[DFT (LDA)] MgCdZn8Se10 (Pm) (remark: doubtful: it includes the strain energy of another functional's geometry): ΔH_mix relative to CdZn4Se5 (Cm) and MgZn4Se5 (Cm) = -0.557 meV per atom